| crystal | space group | case | method | result |
|---|---|---|---|---|
| potassium indium iodide (KInI2) | #166 | element: K | PBEsol, harmonic | lowest ω_opt(Γ) (PBEsol, negative if imaginary) 49 cm⁻¹; PBEsol maximum zone-center phonon frequency without the nonanalytic term 112 cm⁻¹; min ω_ph(q) over cell-doubling q (PBEsol, < 0 if imaginary) 20 cm⁻¹; PBEsol minimum phonon frequency ω_min (negative if imaginary, otherwise set to 0) 0 cm⁻¹; maximum phonon frequency (PBEsol) 133 cm⁻¹; PBEsol mean phonon frequency ⟨ω⟩ 62 cm⁻¹ |
| BaCu intermetallic | #194 | - | r²SCAN+rVV10 | plasmonic figure of merit −ε′/ε″ at 532 nm 0.63; reflectivity R(λ = 532 nm) 52 %; T_vis (daylight, 10 nm thick film) 50 %; reflectivity difference ΔR between polarisations at λ = 532 nm 10 points |
| NbO2(ClO2) | #4 | - | r²SCAN+rVV10 | ΔE_f -1.54 eV/atom |
| tantalum technetium antimonide (TaTcSb) | #216 | - | r2SCAN | ΔE_f -0.05 eV/atom |
| LiPdZn2 intermetallic | #225 | - | r2SCAN | phonon-limited resistivity at 300 K along the most conductive direction (r2SCAN) 6.48 μΩ·cm; resistivity anisotropy ρ_max/ρ_min (r2SCAN) 1; electrical resistivity due to phonon scattering at 77 K, calculated with Ziman's formula and the r2SCAN functional 1.22 μΩ·cm; r2SCAN relative temperature coefficient of the electron-phonon resistivity, d(ln ρ)/dT, at 300 K 0.36 % per K; Drude transport lifetime τ_tr at T = 300 K 10.3 fs; unscreened plasma frequency ω_p from the r²SCAN functional 8.56 eV |
| lead titanium oxide (Pb3TiO6) | #100 | - | r²SCAN, of the electrons alone, at long wavelengths | refractive index 2.405; linear birefringence 0.069 |
| Pd3Pb2Te2 | Pmmn | - | r²SCAN+rVV10 | integrated solar absorptance A_sol of an optically flat surface 47 %; plasmonic figure of merit −ε′/ε″ at 1064 nm 0.03; reflectivity R(λ = 1064 nm) 56 %; T_vis (daylight, 10 nm thick film) 24 %; reflectivity difference ΔR between polarisations at λ = 1064 nm 20 points; second-largest principal plasma energy ħω_p as a fraction of the largest 0.93 |
| Ga2Al5Ge3Sb6 | #44 | - | PBEsol | full-QHA α_V/3 at 300 K (PBEsol) 5.2 10⁻⁶/K; fraction of the positive thermal expansion canceled by negative-Grüneisen modes at 300 K (PBEsol) 36 % |